[r2SCAN] Zr6ON in P-31c, no. 163: reflectance at a wavelength of 450 nm = 51 %, reflectance at a wavelength of 550 nm = 51 %, reflectance at a wavelength of 633 nm = 53 %, reflectance at a wavelength of 650 nm = 53 %
[r2SCAN] SrHAsO4 in P2/c, no. 13: volume per atom = 12 Å3/atom
[r2SCAN] Sr3AlO4F in I4/mcm: first-neighbor distance r(Al–O) = 1.77 Å, first-neighbor distance r(Sr–O) = 2.45 Å, first-neighbor distance r(Sr–F) = 2.51 Å
[r2SCAN] TaBa2O4 in I4/mmm, no. 139: absorptive part of the interband relative permittivity at 3 eV = 0.48, absorptive part of the interband relative permittivity at 5 eV = 1.4
[r2SCAN] CuPd6Pa in P4/mmm, no. 123: reflectance at a wavelength of 450 nm = 53 %, reflectance at a wavelength of 550 nm = 49 %, reflectance at a wavelength of 633 nm = 52 %, reflectance at a wavelength of 650 nm = 53 %
[r2SCAN] Mn5NbSc2B2 in P4/mbm, no. 127: μ0M = 0.88 T, spin polarization P at the Fermi energy = -32 %
[r2SCAN] Hf4GePN2 in P-6m2, no. 187: spectral position of the reflectivity minimum = 440 nm, dip reflectance = 50 %
[r2SCAN] Ga4Co2Fe in I4/mmm, no. 139: shear modulus μ = 79.5 GPa, Young's modulus = 199 GPa, Poisson ratio = 0.25, density = 8.09 g/cm³, bulk modulus under hydrostatic loading = 133 GPa, Ranganathan–Ostoja-Starzewski anisotropy index = 0.56
[r2SCAN] CaAgAs in P63mc: E_hull = 41 meV atom⁻¹, energy of cohesion = 3.47 eV atom⁻¹, density = 5.58 g/cm³
[r2SCAN] TaLaN2 in Pnma, no. 62: width of the photon-energy range with hyperbolic dispersion = 0.00 eV, average imaginary part of the interband relative permittivity (800–2500 nm) = 28
[r2SCAN+rVV10] CuS2Cl6 in P-1, no. 2: mh* at 2° from [111] = 1.7 m_0, mh* at 22° from [11−1] = 12 m_0, mh* at 26° from [1−10] = 18 m_0
[r2SCAN+U+rVV10] Fr2VCl6 in I4/mmm: mh* (ab plane) = 5.0 m_0, hole effective mass along [001] = 38 m_0
[r2SCAN] Ni8SiP2 in Immm, no. 71: absorptive part of the interband relative permittivity at 3 eV = 9.8, absorptive part of the interband relative permittivity at 5 eV = 7.5
[r2SCAN+rVV10] SnCs2I2Cl4 in I4/mmm, no. 139: average Bader volume per Cs atom = 38.5 Å³, average Bader volume per Sn atom = 14.0 Å³, average Bader volume per I atom = 45.9 Å³, average Bader volume per Cl atom = 32.5 Å³
[r2SCAN+rVV10] C18H12Br2F4N2 in P-1, no. 2: average Bader volume per C atom = 9.3 Å³, average Bader volume per H atom = 6.9 Å³, average Bader volume per N atom = 14.4 Å³, average Bader volume per Br atom = 32.4 Å³, average Bader volume per F atom = 15.5 Å³
[r2SCAN] CuFe2Zr3 in P4/mmm, no. 123: first-neighbor distance r(Zr–Fe) = 2.74 Å, first-neighbor distance r(Zr–Cu) = 2.84 Å
[r2SCAN] Rh2HfSc in P4/mmm, no. 123: absorptive part of the interband relative permittivity at 3 eV = 7.9, absorptive part of the interband relative permittivity at 5 eV = 13
[r2SCAN+U shifted to the HSE06 gap] VSnLi4O6 in C2, no. 5: refractive index extrapolated to infinite wavelength = 1.95, ion-clamped dielectric constant = 3.81, optical constant n at 589 nm = 2.01, static electronic birefringence = 0.150, optical birefringence at 589 nm = 0.174, V-number = 19
[r2SCAN] Sc4SbSe2 in Cmcm, no. 63: number of 3d electrons per scandium atom in filled states = 2.0, scandium 3d band centre (filled states only, Fermi level at zero) = -2.26 eV, number of 5s electrons per antimony atom in filled states = 1.6, antimony 5s band centre (filled states only, Fermi level at zero) = -10.08 eV, number of 5p electrons per antimony atom in filled states = 4.0, antimony 5p band centre (filled states only, Fermi level at zero) = -3.21 eV
[r2SCAN+rVV10] BaSn3As3 in R-3: reflectance at a wavelength of 450 nm = 42 %, reflectance at a wavelength of 550 nm = 38 %, reflectance at a wavelength of 633 nm = 32 %, reflectance at a wavelength of 650 nm = 32 %
[r2SCAN shifted to the HSE06 gap] K2C2 (potassium carbide) in I41/acd, no. 142: refractive index extrapolated to infinite wavelength = 1.58, ion-clamped dielectric constant = 2.49, optical constant n at 589 nm = 1.61, static electronic birefringence = 0.084, optical birefringence at 589 nm = 0.095, V-number = 28
[r2SCAN] SnV8Ta3 in P3m1, no. 156: unscreened plasma energy of the conduction electrons = 2.47 eV, minimum unscreened plasma energy over polarizations = 1.51 eV, position of the lowest plasmon resonance = 19.84 eV, αs (opaque sample) = 38 %, visible transmittance T_vis at a film thickness of 10 nm = 16 %, width of the photon-energy range with hyperbolic dispersion = 0.00 eV
[r2SCAN] ScFe4Sn in F-43m: formation energy = -0.1 eV atom⁻¹
[r2SCAN] AlGa4Pt3Sr2 in P-4m2, no. 115: total DOS at the Fermi energy calculated with SOC = 0.44 per eV per atom
[r2SCAN shifted to the HSE06 gap] PbCdF6 in P-31c: direct optical absorption onset E_onset at 1 μm⁻¹ = 4.84 eV, calculated optical absorption onset relative to Eg = 0.54 eV, direct optical absorption onset E_onset at 10 μm⁻¹ = 5.25 eV, linear absorption coefficient (direct transitions, 589 nm) = 0.00 per μm, photovoltaic efficiency limit of a 0.5 μm film from direct optical transitions = 0.0 %
[r2SCAN] AlMnNi2 in I4/mmm, no. 139: absorptive part of the interband relative permittivity at 3 eV = 8.7, absorptive part of the interband relative permittivity at 5 eV = 6.9
[r2SCAN] EuSrH2Cl2 in P4mm, no. 99: linear pressure coefficient of Eg = -62.0 meV/GPa, calculated hydrostatic deformation potential of the gap (dE_g/dlnV) = 2.71 eV, calculated slope of the minimum direct gap vs. ln(V/V0) = 2.55 eV, volume dependence of the magnetic moment, ∂ln m/∂ln V = 0.00, bulk modulus under hydrostatic loading = 43.8 GPa
[r2SCAN] Sn3Zn2Ba3 in Cmcm, no. 63: reflectance at a wavelength of 450 nm = 40 %, reflectance at a wavelength of 550 nm = 46 %, reflectance at a wavelength of 633 nm = 48 %, reflectance at a wavelength of 650 nm = 49 %
[r2SCAN with spin–orbit coupling] RbBePO4 in Pna21: spin splitting ΔEVB = 0.00 meV, magnitude of the conduction-band spin splitting = 0.00 meV
[r2SCAN] Ag2BaO4 in I41/a, no. 88: volume per atom = 15 Å3/atom
[r2SCAN+rVV10] C7H13N5 in P-1, no. 2: average Bader charge of C = 0.26 e, average Bader charge of H = 0.09 e, average Bader charge of N = -0.59 e
[r2SCAN] TaPbSe2 in P-6m2, no. 187: calculated fundamental gap including spin–orbit effects = 0.00 eV [experiment: band gap 0 eV (a metal, no gap)]